DFT results

| Formula | Symmetry | Method | Density [g/cm3] | ⟨d_NN⟩ [angstrom] | Lattice constant a [angstrom] | Unit cell dimension c [angstrom] | Average Al-site bond length (3 nearest neighbors) [angstrom] |
|---|---|---|---|---|---|---|---|
| trigonal ordered Ba₀.₅Ca₀.₅ZnAl | P3̄m1, trigonal | r2SCAN | 3.974 | 2.913 | 4.646 | 8.095 | 2.683 |